compound, symmetry, theory, ε_1 at 633 nm, ε″(633 nm)
ErTl₃, Pm3̄m, DFT-r2SCAN, -21, 17
Se₂Te, Cmmm, r²SCAN+rVV10, 15, 5.1
Rh₂TaTe₆, C2/m, r²SCAN+rVV10, 3.7, 17
C₁₀H₈Br₄Cu₂S₈, P2₁/c, r²SCAN+rVV10, 4.0, 0.37
Au₄Ba₂Ga₃Ge, P4̄m2, DFT-r2SCAN, -9.1, 23
Ba₂Nb₄O₉Ta, P4/mmm, DFT-r2SCAN, 4.1, 7.7
Sr3Ag2Al7, R-3m, DFT-r2SCAN, -7.1, 19
Ca₂PdZn₅, Cmcm, DFT-r2SCAN, -15, 15
Ni₃OPd, Pm3̄m, DFT-r2SCAN, 0.53, 20
Pt₃Sr₃Zn₂, Cmcm, DFT-r2SCAN, -1.3, 15
IrMg₂Pd, P4/mmm, DFT-r2SCAN, -11, 22
YPt2In3, P6/mmm, DFT-r2SCAN, -0.05, 12
InSb₂Sn, R3̄m, r²SCAN+rVV10, -28, 29
AsAu₂Bi, R3̄m, DFT-r2SCAN, -24, 25
Cd₂LaMg, Fm3̄m, DFT-r2SCAN, -7.9, 18
AlCu₂Zr₂, Cmmm, DFT-r2SCAN, -2.6, 18
CuPd₄YZn₂, R3̄m, DFT-r2SCAN, -6.8, 15
CCoRu₂Sc, P4/mmm, DFT-r2SCAN, 12, 23
CoSnTh, P6̄2m, DFT-r2SCAN, 8.3, 27
Al₂AuLaZn, I4̄m2, DFT-r2SCAN, 3.7, 20
LaHfPd2, P4/mmm, DFT-r2SCAN, -3.2, 13
Ca₃HfPt₄, P4/mmm, DFT-r2SCAN, -12, 13
Au₂Y₆Zn, Immm, DFT-r2SCAN, -5.9, 17
C15 V₂Zr, Fd3̄m, DFT-r2SCAN, -0.72, 35
YZnIn6, P4/mmm, DFT-r2SCAN, -30, 27
Cu₉Mn₃P₇Tb₂, P6̄, DFT-r2SCAN, 10, 21
GaNiTi₂, P4/mmm, DFT-r2SCAN, 5.9, 20
B₄BaRh₆, P6/mmm, DFT-r2SCAN, -1.8, 17
CoNi₉Ti₂, P4/mmm, DFT-r2SCAN, -4.8, 35
Au₂Sb₂Sr, P2₁/m, r²SCAN+rVV10, 5.9, 16
Ga₃PdZr₂, Cm, DFT-r2SCAN, 4.3, 18
BaGaPZn₂, I4mm, DFT-r2SCAN, 13, 17